Simulation summary

formula & symmetry & theory & mean distance between the indium site and the 4 closest atoms [Å] \\
\hline
monoclinic indium tin antimonide InSn₂Sb₃ & Cm, monoclinic & GGA-PBEsol & 2.895 \\
monoclinic HgAlInSe₂Te₂ & C2, monoclinic & HSE06 & 2.705 \\